DFT results

At the HSE06 (partly with r2SCAN force constants) + T-matrix and Boltzmann transport level, Sb on the Zn site in GaInO$_{4}$Zn (R3m) (ordered model, q = +3, n$_{def}$ = 1×10²⁰ cm⁻³, without phonon-carrier scattering) (remark: the same calculation in r2SCAN missed its lab check on dopants that give free carriers; the real, disordered material conducts heat much less well) shows an average phonon-defect relaxation rate 1/τ at 1.5 THz, mass mismatch only of 0.52 ns⁻¹.